DFT results

| compound | space group | system | method | result | measured |
|---|---|---|---|---|---|
| orthorhombic MoPt | Pmma | - | r²SCAN | intrinsic resistivity at 300 K 17.5 μΩ·cm | - |
| cubic VPtAl | F-43m | - | PBEsol | formation energy from the elements -0.51 eV atom⁻¹ | - |
| orthorhombic Li3Pd3InGa2Ge3 | Pbam | - | r²SCAN | cell volume per atom 16.2 A^3/atom | - |
| PbBi2O4 | Cmc21 | element: Bi | PBE | principal component of the electric field gradient at the bismuth nucleus -46.74 10²¹ V/m²; EFG asymmetry parameter η at Bi 0.44; absolute value of the ²⁰⁹Bi quadrupole coupling eQV_zz/h 477 MHz; ν_NQR of the highest-frequency ²⁰⁹Bi line 78.2 MHz | - |
| orthorhombic LuVOs | Imma | - | r²SCAN | D_calc 13.38 g/cm³; E_coh per atom 6.05 eV atom⁻¹; D(E_F) 0.725 per eV per atom | - |
| hexagonal SrZrN2 | P63mc | no spin | r²SCAN+rVV10 | D_calc 5.87 g/cm³; E_coh per atom 5.90 eV atom⁻¹ | - |
| tetragonal PdBi2 | I4/mmm | - | PBE | D_calc 11.39 g/cm³; E_hull (compound itself excluded from the hull) 29 meV/atom; E_coh per atom 3.13 eV atom⁻¹; D(E_F) 0.45 per eV per atom | density 11.87 g/cm³ (β, X-ray density) |
| Ca2AlNbO6 | R-3 | - | PBEsol | formation energy from the elements -3.08 eV atom⁻¹ | - |
| vacancy-ordered double perovskite Cs2PtCl6 | Fm-3m | - | the Bethe-Salpeter equation (on r²SCAN's bands) | Bethe-Salpeter binding energy E_b of the first singlet exciton 1.961 eV; energy of the first bright exciton relative to the lowest singlet exciton 1572 meV; total oscillator strength of the lowest bright exciton 1.01 per nm³; ΔE_ST 341.3 meV | - |
| defect chalcopyrite CdAl2Te4 | I-4 | - | r²SCAN+rVV10 | hole effective mass in the heaviest direction 0.85 m₀; splitting between the top two valence bands at the VBM 0.00 eV; smallest splitting between the lowest and next conduction bands near the conduction band minimum 0.27 eV; smallest separation ΔE_min to the next band for near-edge hole states 0.00 eV; absolute CBM offset between spin channels 0.00 eV; abs(E_v↑ − E_v↓) 0.00 eV | - |
| Sr4Re7O28Cl | P2 | - | r²SCAN | ε(0) 4.6 | - |
| tetragonal Ta2WOs | P4/mmm | - | r²SCAN | formation energy from the elements -0.32 eV atom⁻¹ | - |
| Ge7Si5 | P31m | - | r²SCAN+rVV10 | formation energy from the elements 0.03 eV atom⁻¹ | - |
| monoclinic KGeSiH | C2/m | - | r²SCAN | cell volume per atom 20.8 A^3/atom | - |
| rhombohedral CsSbF6 | R-3 | - | DD-r²SCANH with spin-orbit coupling | DD-r²SCANH E_g(min. direct) − E_g(fundamental) 0.16 eV | - |
| TlPdPS4 | P42/mcm | - | r²SCAN, of the electrons alone | birefringence δ 0.248; refr. index 2.248 | - |